Simulation summary

PBEsol+DMFT gives L12 Fe3Pt (Pm-3m) (+4.5% uniaxial strain along [110]) a theoretical band gap of 0.00 eV.